* glassy Ga2O3, O atom (bonded to 3 Ga at 1.85 to 1.91 Å) (the higher in coupling of 2 such), quenched sample no. 6, free of defects: DFT-r2SCAN (remark: such values missed their lab check; a learned potential made the glass) electric quadrupole coupling constant C_Q of the O-17 nucleus 6.61 MHz, quadrupolar asymmetry parameter ηQ 0.15
* m-HfO2, O-site N adjacent to Hf-site In (NO–InHf), charge +1, spin 1/2, on the O site with 3 Hf at a mean 2.08 Å, about C1 symmetry, nucleus: Hf with 7 O at 2.03 to 2.24 Å, 3.08 Å from the atom with the most spin: r2SCAN on HSE06 geometries Voronoi atomic spin population ρ 0.010 electrons